Calculated properties

WSi3O8 (C2) by MACE-MPA-0 (machine-learned potential) => polycrystalline shear modulus in the Voigt-Reuss-Hill approximation 14.02 GPa, E_Hill 31.61 GPa, νH 0.128, longitudinal sound speed in the polycrystalline material 3.232 km s⁻¹, vt (polycrystal) 2.111 km s⁻¹, elastic-constant Debye temperature TD 265.7 K
NbTi3Si2Ge2 (Pm) by PET-MAD-S 1.6 (machine-learned potential) => polycrystalline shear modulus in the Voigt-Reuss-Hill approximation 72.26 GPa, E_Hill 180.8 GPa, νH 0.251, longitudinal sound speed in the polycrystalline material 6.127 km s⁻¹, vt (polycrystal) 3.534 km s⁻¹, elastic-constant Debye temperature TD 466.4 K